BaPt2As [I-42d]
functional: DFT-PBEsol
atomic volume: 27.2 A^3/atom

HfTiZrNi₄Si₄ [Imm2]
functional: vdW-DF2
ΔHf: -0.60 eV/atom

ScMnF5 [C2/c]
functional: PBEsol+DMFT
largest long-lived d-shell local moment in the paramagnetic state: 4.914 μB
largest unscreened (instantaneous) d-shell local moment: 4.923 μB

ScAu4Zn3 [P4/mmm]
functional: TM
density of states N(E) averaged over approximately EF ± 0.4 eV: 0.361 states/eV per atom

EuRu₂As₂, (101) surface slab, about 8 Å thick, with Si for the outermost As
functional: DFT-HSE06
density of states N(E) averaged over approximately EF ± 0.2 eV: 0.277 states/eV per atom
spin polarization near the Fermi level: 6.29 %
largest on-site spin moment: 6.958 μB

(0 1 0)-oriented HfPt₃Pd₄ surface [Immm], 8.0 Å film
functional: TM
remark: doubtful: it includes the strain energy of another functional's geometry
surface energy per unit area: 2.39 J/m^2

YRh₄Ga₂Al [R-3m], neutral V_Rh (11-fold site), 32-atom cell
functional: DFT-PBEsol
density of states N(E) averaged over approximately EF ± 0.4 eV: 0.328 states/eV per atom

ScTaFe₄ [F-43m], neutral Fe_Sc, 24-atom cell, from the pure elements
functional: SOGGA
remark: doubtful: it includes the strain energy of another functional's geometry
defect formation energy: 1.49 eV

Sc3PdAg2 [P4/mmm]
functional: PET-OMat-S (machine-learned potential)
bulk modulus B: 86 GPa

(0 1 0)-oriented BeHg₅Te₆ surface [Cm], 6.7 Å film
functional: DFT (LDA)
calculated bandgap: 1.02 eV

Ni₄AuAgIn₆ [P2/m], neutral V_Ni (site 2 of 4), 36-atom cell, from the pure elements
functional: DFT-HSE06
remark: doubtful: it includes the strain energy of another functional's geometry
defect formation energy: 0.96 eV

(1 1 0)-oriented GaAlGe surface [F-43m], 6.6 Å film
functional: MACE-MPA-0 (machine-learned potential)
surface energy per unit area: 0.51 J/m^2

MnAuCuAl [F-43m], (110) surface, 4.3 Å film
functional: DFT-r2SCAN
remark: doubtful: it includes the strain energy of another functional's geometry
surface energy per unit area: 1.19 J/m^2

(0001)-oriented MnIr₂Al₄ surface [R-3m], 20.1 Å film
functional: DFT-HSE06
calculated bandgap: 0.00 eV

YNiGe [Pnma], neutral V_Ge, 24-atom cell, from the pure elements
functional: DFT-HSE06
remark: doubtful: it includes the strain energy of another functional's geometry
defect formation energy: 2.82 eV

RhPt3In [Cmcm]
functional: DFT-r2SCAN
density of states N(E) averaged over approximately EF ± 0.2 eV: 0.917 states/eV per atom

Ba₂SrAlO [P4/mmm]
functional: DFT-PBEsol
density of states N(E) averaged over approximately EF ± 0.4 eV: 0.673 states/eV per atom
GH: 22.44 GPa
Young's modulus E in the Hill approximation: 56.34 GPa
maximum zone-centre phonon frequency ω_max of the modelled cell: 229.1 1/cm
Poisson's ratio (Voigt–Reuss–Hill average): 0.255
longitudinal acoustic velocity (polycrystalline average): 3.880 km s⁻¹

La₇YCo₃ [P3], neutral Y_La (site 3 of 3), 33-atom cell
functional: BLYP
density of states N(E) averaged over approximately EF ± 0.4 eV: 1.195 states/eV per atom

HfTa₂Cr₈Al [P3m1]
functional: DFT-PBEsol
density of states N(E) averaged over approximately EF ± 0.4 eV: 0.789 states/eV per atom

ordered InP₀.₅Sb₀.₅ [Cm]
functional: PET-OMat-S (machine-learned potential)
bulk modulus B: 45 GPa

In₁₀N₂AsP₃Sb₄ [Pm]
functional: DFT-r2SCAN
density of states N(E) averaged over approximately EF ± 0.4 eV: 0.102 states/eV per atom

Sn₆As₂Se₃S [P-1], neutral V_As, 36-atom cell, from the pure elements
functional: DFT-PBEsol
defect formation energy: 0.55 eV

In2B2PAs3 [Cm], (010) surface, 9.3 Å film
functional: DFT-HSE06
conduction band minimum below the vacuum level: 3.78 eV

ScTiNi₂ [P4/mmm], Pt_Ni, 25% Pt
functional: SCAN
density of states N(E) averaged over approximately EF ± 0.4 eV: 0.801 states/eV per atom

Ti₅Se₄ [I4/m]
functional: r2SCAN+D3(BJ)-ATM
density of states N(E) averaged over approximately EF ± 0.4 eV: 0.722 states/eV per atom

In₈Sn₃ [C2/m]
functional: DFT-r2SCAN
density of states N(E) averaged over approximately EF ± 0.4 eV: 0.436 states/eV per atom

FeCoPd₆ [P4/mmm], Ir_Co, 1 in 4
functional: DFT-PBEsol
remark: doubtful
substitution energy: 0.30 eV

BaMnF4 [Cmc21], (010) surface, 22.6 Å film
functional: HSEsol
remark: not the ground state
largest on-site spin moment: 4.419 μB

SbAsTe₃ [Pnma], two-dimensional (2D) nanosheet, 1 layer
functional: r2SCAN+D3(BJ)
conduction band minimum below the vacuum level: 4.06 eV

RbLiCl2 [P4/nmm]
functional: WC
ΔHf: -1.93 eV/atom

(0 1 0)-oriented BaYCuSe₃ surface [P2₁/m], 8.2 Å film
functional: DFT-PBEsol
surface energy per unit area: 0.67 J/m^2

Mg₂Si [P-62m], Al_Si (site 2 of 2), 1 in 18
functional: optB88-vdW
remark: doubtful: it includes the strain energy of another functional's geometry
substitution energy: 0.55 eV